Q: What does rVV10 give for In₂B₄N₃Sb₃ in No. 156?
A: The energy of formation is 0.44 eV/atom.

Q: What does DFT-PBEsol give for FeNiBP in Pm?
A: The energy of formation is -0.19 eV/atom.

Q: What does MACE-MPA-0 (machine-learned potential) give for IrCoSi2 in Pmn21 (remark: doubtful: it relaxed to a cell whose proportions differ from the given one's by over 8%)?
A: The energy of formation is -0.61 eV/atom.

Task: estimate the r2SCAN+rVV10 result for Mg₂HfSnO₆ (magnesium hafnium tin oxide) in No. 123 (remark: doubtful: it includes the strain energy of another functional's geometry).
Answer: energy of formation -2.35 eV/atom

Q: What does DFT-PBEsol give for MnFePtNi intermetallic in No. 156 (remark: doubtful)?
A: The energy of formation is 0.01 eV/atom.

Task: estimate the MS2 result for GaBAsSb in No. 160 (remark: doubtful: it includes the strain energy of another functional's geometry).
Answer: energy of formation 0.05 eV/atom

Q: What does DFT-r2SCAN give for NaLaSn₂O₆ (sodium lanthanum tin oxide) in No. 123?
A: The energy of formation is -2.32 eV/atom.

Task: estimate the DFT-PBEsol result for VZrN2Cl in F222.
Answer: energy of formation -0.94 eV/atom

Experimentally, CoFe2O4 (Fd-3m) has a formation enthalpy of -1089 kJ/mol (298 K).
Q: What does WC give for CoFe2O4 in Fd-3m (remark: doubtful: it includes the strain energy of another functional's geometry)?
A: The energy of formation is -1.26 eV/atom.

Q: What does DFT-PBE give for MoFeCuIn in P4mm (remark: doubtful: it includes the strain energy of another functional's geometry)?
A: The energy of formation is 0.40 eV/atom.

Task: estimate the MACE-MPA-0 (machine-learned potential) result for NaHgP (sodium mercury phosphide) in No. 129.
Answer: energy of formation -0.09 eV/atom

In the lab, Zn3P2 (P42/nmc) shows a formation enthalpy of -38 kcal/mol (298 K).
Task: estimate the DFT-PBEsol result for zinc phosphide in No. 224.
Answer: energy of formation 0.00 eV/atom

Task: estimate the PET-OMAD-S (machine-learned potential) result for HfTi₃ intermetallic in No. 187.
Answer: energy of formation 0.04 eV/atom

Task: estimate the DFT-PBE result for Pb₂BiNbO₆ (lead bismuth niobium oxide) in No. 38.
Answer: energy of formation -1.65 eV/atom

Q: What does DFT-PBEsol give for TiTaNb₂N₄ (titanium tantalum niobium nitride) in No. 156?
A: The energy of formation is -1.44 eV/atom.

Task: estimate the DFT-PBEsol result for LaPdCdCu intermetallic in No. 216.
Answer: energy of formation -0.35 eV/atom